Computed values

Crystal & Space group & System & Functional & Calculated band gap E$_g$ [eV] & expt. \\
\hline
RuNbTa$_2$ & P4/mmm & biaxial ε$_∥$ = -2.25%, (100) plane & HSEsol+SOC & 0.00 & - \\
Co2Al2PbSi & Imma & on the lattice of Co2Al2SiGe & r²SCAN & 0.00 & - \\
InTl$_2$Sc$_3$Se$_6$ & C2/m & - & HSE & 0.88 & - \\
high-temperature tetragonal niobium oxyphosphate & - & biaxial ε$_∥$ = -0.8%, (100) plane & rev-vdW-DF2 & 3.38 & - \\
GaZn2SbSO5 & P1 & - & HSE & 1.85 & - \\
Al$_2$B$_3$N$_5$ & Imm2 & under 6 GPa pressure & HSE & 4.47 & - \\
NiPtPb2 & P-3m1 & - & HSE & 0.00 & - \\
Sr$_3$OSe$_2$ & P$\bar{3}$m1 & - & r²SCAN & 2.49 & - \\
NiAs-type niobium monosulfide & P6$_3$/mmc & +2% [1$\bar{1}$00] uniaxial strain, lateral dimensions fixed & GGA-PBEsol & 0.00 & - \\
MgIn$_2$O$_4$ (magnesium indium oxide) & Cmcm & - & SG4 & 1.35 & - \\
InB$_3$N$_2$Sb$_2$ & P$\bar{4}$m2 & - & HSE & 0.00 & - \\
B1 magnesium selenide & - & +2.4% uniaxial strain parallel to [001] & DD-r2SCANH & 3.22 & unstrained MgSe (zinc blende, F-43m): band gap = 4.05 eV (300 K) \\